We ran DFT (r2SCAN) on orthorhombic ordered TiPtSn0.75Si0.25 (Pmm2, no. 25) (remark: doubtful) and found that its harmonic average of the effective mass of holes over crystal directions is 0.700 m0.

We ran SCAN+rVV10 on hexagonal ordered Si0.5Ge0.5 (P-6m2, no. 187) ([0001]–[11-20] shear strain: +2.4%) and found that its E_strained − E_unstrained is 1.916 meV/atom and its stress in shear is 1.297 GPa.

We ran PET-MAD-S 1.6 (machine-learned potential) on monoclinic Ba2Cu2SSeTe (Cm, no. 8) (-1% (001) biaxial strain) and found that its E_strained − E_unstrained is 1.072 meV/atom and its mean biaxial stress (tension positive) is -0.673 GPa.

We ran rVV10 on monoclinic HfSe4V (P2/m, no. 10) and found that its bulk modulus is 39 GPa.

We ran HSE12s+SOC on orthorhombic Ag2Li2S4Ti (C222, no. 21) and found that its calculated E_g (direct) is 3.179 eV and its harmonic average of the effective mass of holes over crystal directions is 0.760 m0.

When LaNiAgGa (R3m) (on the lattice of LaNiCuGa) is calculated with hybrid DFT (HSE06) (remark: without LO-TO splitting), the highest phonon wavenumber at q = 0 (without LO–TO splitting) is 223 cm-1.

When cubic MgRh2 (Fd-3m, no. 227) is calculated with PET-OMat-S (machine-learned potential), the average volume per atom is 16.2 A^3/atom.

We ran PET-OMat-S (machine-learned potential) on orthorhombic C4Nb2TaW (Pmm2, no. 25) and found that its bulk modulus is 299 GPa.

When monoclinic KNa2SSbSe3 (Cm, no. 8) is calculated with DFT (PBEsol), the bulk modulus is 17 GPa.

When triclinic ordered Mg0.5Zn0.5Se0.5S0.5 (P1, no. 1) is calculated with DFT (PBEsol), the E_f is -0.96 eV per atom.

We ran RS-DDH on triclinic F4GaHg (P-1, no. 2) and found that its calculated energy band gap is 4.28 eV.

We ran DFT (r2SCAN) on orthorhombic Nb6TiZr2 (Fmmm, no. 69) (external pressure of 3 GPa) and found that its lowest zone-center optical phonon frequency (negative if imaginary) is 95.70 cm-1.

We ran DFT (PBEsol) on rhombohedral ordered GaP0.6Sb0.4 (R3m, no. 160) (uniaxially strained by +1.6% along [11-20]) and found that its length of lattice vector c is 49.51 angstrom, its ρ_calc is 4.840 g/cc, its mean nearest-neighbor separation is 2.410 angstrom, its shortest Ga–neighbor distance in the first coordination shell is 2.345 angstrom, its longest Ga bond length in the first coordination shell is 2.642 angstrom and its mean transverse normal strain is -0.410 %.

When HfZrO4 (C2/m) is calculated with HISS, the calculated energy band gap is 6.65 eV.

When tetragonal BaGe2Mg2 (I4/mmm, no. 139) is calculated with rev-vdW-DF2, the average DOS within approximately ±0.2 eV of the Fermi level is 0.323 states/eV per atom.

We ran DFT (r2SCAN) on monoclinic AgHg2InS2Se2 (Cm, no. 8) and found that its ρ_calc is 6.510 g/cc, its mean nearest-neighbor separation is 2.553 angstrom, its cell parameter a is 15.59 angstrom, its cell parameter along the b axis is 4.248 angstrom, its length of lattice vector c is 7.306 angstrom and its angle β between the conventional lattice vectors a and c is 116.9 deg.

When orthorhombic Ca2PtZn (Amm2, no. 38) is calculated with hybrid DFT (HSE06), the polycrystalline shear wave velocity is 1.907 km/s and the Debye temperature derived from elastic moduli is 216.7 K.

When orthorhombic SiH3Cl (silyl chloride) (Cmc21, no. 36) (external pressure of 4 GPa) is calculated with DD-r²SCANH, the calculated E_g (direct) is 8.213 eV.

When rhombohedral AgRhS2 (R-3m, no. 166) (lattice fixed to that of AuRhS2) is calculated with optB88-vdW, the calculated energy band gap is 0.67 eV.

When rhombohedral ordered Cd0.4Hg0.4Zn0.2S (R3m, no. 160) (biaxially strained by +1.5% in the (0001) plane, cell otherwise fixed) is calculated with PET-OMAD-S (machine-learned potential), the E_strained − E_unstrained is 4.437 meV/atom and the mean biaxial stress (tension positive) is 1.913 GPa.

When orthorhombic ordered In0.2Ga0.8As0.4Sb0.6 (Imm2, no. 44) is calculated with hybrid DFT (HSE06), the E_f is -0.29 eV per atom.

We ran hybrid DFT (HSE06) on tetragonal BaGePdSi2 (I4mm, no. 107) and found that its calculated energy band gap is 0.00 eV.

When Sr2AuO2Br (R-3m) is calculated with DFT (r2SCAN) (remark: doubtful), the harmonic average of the effective mass of holes over crystal directions is 6.383 m0.

We ran DFT-LDA on Ca2PdIn (P4/mmm) and found that its average volume per atom is 22.9 A^3/atom.

When ZrTaNbRu3 (P4mm) is calculated with OFR2 (remark: doubtful: it includes the strain energy of another functional's geometry), the E_f is -0.37 eV per atom.

When trigonal Br6KNaTe (P312, no. 149) is calculated with DFT-LDA, the average volume per atom is 32.4 A^3/atom.

When orthorhombic ordered Sn0.125Ge0.875 (Pmm2, no. 25) is calculated with PET-OMat-S (machine-learned potential), the average volume per atom is 25.4 A^3/atom.

We ran hybrid DFT (HSE06) on rhombohedral Cd2Mg5Te7 (R3m, no. 160) and found that its calculated energy band gap is 2.44 eV.

When monoclinic ordered In0.25Ga0.75P0.5As0.5 (Cm, no. 8) is calculated with DFT (r2SCAN), the average volume per atom is 22.8 A^3/atom.

We ran vdW-DF3-opt1 on rhombohedral BiSe3Tl (R3m, no. 160) and found that its calculated E_g (direct) is 0.786 eV.

When rhombohedral ordered Ba0.5Sr0.5TeO4 (R-3, no. 148) is calculated with r²SCAN+D3(BJ), the E_f is -1.80 eV per atom.

We ran DFT (PBEsol) on tetragonal Pd2TiZn (I4/mmm, no. 139) and found that its average volume per atom is 14.3 A^3/atom.